First-principles data

Within HSE06 on r2SCAN+rVV10 geometries, the head-to-tail 90° domain wall on the (011) plane in Pca21 ZrO2 (a twin that exchanges b and c, by the operation (a,c,b)) (remark: not checked against measurements) is found to have a domain-wall energy of 232.2 mJ/m² and a coherent domain-wall motion barrier per step, with O kept in its cation tetrahedron of 4.4 mJ/m². a 180° domain wall on the (110) plane of Pca2_1 Hf0.5Zr0.5O2 (with the tetragonal pattern kept and the polar layers shifted by half a cell, cations ordered in planes that alternate along a) was studied in GGA-PBEsol (remark: not checked against measurements), where its domain-wall energy equals 372.9 mJ/m², its coherent domain-wall motion barrier per step, with O kept in its cation tetrahedron equals 26.5 mJ/m² and its ΔP across the wall (O staying in its cation tetrahedron) equals 109.0 μC/cm².